First-principles data

Q: What does r2SCAN+rVV10 give for an amorphous solid of 10.0% Ga, 15.0% Ge, 75.0% Se by atoms (remark: a learned potential made the glass)?
A: The constant-volume specific heat (harmonic approximation, 500 K) is 0.317 J g⁻¹ K⁻¹ and the constant-volume specific heat (harmonic approximation, 600 K) is 0.319 J g⁻¹ K⁻¹.